Compound  Space group  Method  Result
tetragonal NbCuGeSi  P4/nmm, no. 129  DFT (r2SCAN)  unscreened plasma frequency 2.17 eV; Fermi velocity v<sub>F</sub> (rms) 3.55 ×10⁵ m/s; resistivity–mean free path product (ρλ) 43.4 ×10⁻¹⁶ Ω m²; min. plasma freq. 2.03 eV; ħω_p (max) 2.42 eV; figure of merit ρλ along the optimal transport axis 39.1 ×10⁻¹⁶ Ω m²
hexagonal HfIrGa  P-62m, no. 189  DFT (r2SCAN)  Fermi-level DOS including spin-orbit effects 0.24 per eV per atom
C₂H₂AgN₇O₄  P2₁2₁2₁  r²SCAN+rVV10  shortest C–H distance 1.07 angstrom; shortest O–N distance 1.23 angstrom; first-neighbor distance r(N–N) 1.32 angstrom; shortest Ag–N distance 2.24 angstrom
orthorhombic K<sub>5</sub>(PO<sub>4</sub>)F<sub>2</sub>  Amm2, no. 38  r²SCAN shifted to the HSE06 gap  RI (long-wavelength limit) 1.48; ε<sub>∞</sub> 2.19; n at 589 nm 1.49; birefringence in the long-wavelength limit 0.004; refractive-index anisotropy at 589 nm 0.005; reciprocal dispersive power 75
RbLi7Si2O8  C2/m  r²SCAN shifted to the HSE06 gap  direct-transition absorption onset at α = 1 × 10⁴ cm⁻¹ 7.33 eV; calculated absorption edge offset above E<sub>g</sub> 0.62 eV; direct-transition absorption onset at α = 10 × 10⁴ cm⁻¹ 7.87 eV; direct absorption coefficient at 589 nm 0.00 per μm; photovoltaic efficiency limit of a 0.5 μm film from direct optical transitions 0.0 %
orthorhombic BaSrMgS<sub>3</sub>  Pnma, no. 62  r²SCAN+rVV10  density-of-states mass of conduction electrons 0.54 mₑ; CB effective density of states at 300 K 9.9e+18 cm^-3; energy separation between the two lowest conduction bands 0.16 eV; hole mass 1.5 mₑ; hole DOS effective mass 2.7 mₑ; N<sub>v</sub> at 300 K 1.1e+20 cm^-3
tetragonal K<sub>7</sub>Au<sub>3</sub>O<sub>2</sub>  I4/mmm, no. 139  DFT (r2SCAN)  electric field gradient V<sub>zz</sub> at O 0.62 ×10²¹ V/m²; (V<sub>xx</sub> − V<sub>yy</sub>)/V<sub>zz</sub> at the O site 0.00; unsigned quadrupole coupling constant (QCC) of O 0.381 MHz; maximum oxygen nuclear quadrupole resonance (NQR) frequency 0.114 MHz
CrPd12In3  P4/mmm  DFT (r2SCAN)  Cr-3d N(E<sub>F</sub>) per eV per Cr atom 1.10; Pd-4d N(E<sub>F</sub>) per eV per Pd atom 0.73; In-5s N(E<sub>F</sub>) per eV per In atom 0.14; In-5p N(E<sub>F</sub>) per eV per In atom 0.14
TiVF6  R-3  r²SCAN+U  saturation magnetization 0.32 T
LT-zirconium molybdate  -  r²SCAN+SOC  spin splitting of the valence band 0.00 meV; conduction-band spin splitting 0.00 meV
monoclinic Sr<sub>4</sub>RhBi  C2/c, no. 15  DFT (r2SCAN)  Fermi-level DOS including spin-orbit effects 0.41 per eV per atom
hexagonal Ta<sub>4</sub>GaC<sub>2</sub>S  P-6m2, no. 187  DFT (r2SCAN)  unscreened intraband plasma energy 4.90 eV; lowest unscreened intraband plasma energy over electric-field directions 2.17 eV; position of the lowest plasmon resonance 22.34 eV; −ε<sub>1</sub>/ε<sub>2</sub> at 633 nm 0.43; solar absorptance of an opaque sample 38 %; daylight transmittance of a 10 nm film 31 %